| crystal | space group | system | functional | remark | result |
|---|---|---|---|---|---|
| La6WO12 | R-3 | neutral La-site vacancy (VLa), La-rich | DFT (r2SCAN) | - | formation energy 12.20 eV |
| LaSb3O9 | Cmcm | (100) surface, ending in 2 O over LaSb3O5 | DFT (r2SCAN) | - | filled surface states above valence top 0.72 eV; empty surface states below conduction bottom 0.16 eV; tensile surface stress averaged over directions 0.2 N/m |
| Bi2OS2 | P4/nmm | interstitial H | DD-RSH-CAM | - | transition level above valence band (+1/0) 1.17 eV; transition level below conduction band (+1/0) 0.00 eV |
| Tb2Co2I | P6_3/mmc | - | DFT (r2SCAN) | - | volume 23.4 Å³ per atom |
| BaSr3O4 | Cmmm | Cl-for-O substitution (ClO), site 4i at 0 0.26 0, in the growth that favours it most | r2SCAN with HSE06 band edges | - | formation energy with Fermi level at valence band top (charge +1) -1.99 eV; formation energy with Fermi level at valence band top (charge 0) 2.17 eV |
| ZrCl (zirconium(I) chloride) | R-3m | - | r2SCAN+rVV10 | - | exfoliation energy 16.9 meV/Å²; exfoliation energy 43 meV/atom; layer states at Fermi level 0.23 per eV per atom; layer band overlap 0.21 eV; layer work function 3.80 eV |
| SrCaSn2O6 | Pmn21 | (100) surface, ending in 2 O over 2 Sn, from the bulk band edges | DFT (r2SCAN) | - | electron affinity 3.56 eV |
| Li2ScIO6 | R3 | Mg on Sc's site | r2SCAN with HSE06 band edges | further charges may be stable | unpaired electrons (charge 0) 1; unpaired electrons (charge -1) 0.00 |